gaseous YCl2(OiPr), name: dichloro(isopropoxo)yttrium; ωB97M-V without VV10//ωB97X-D3(BJ); dipole moment 3.43 D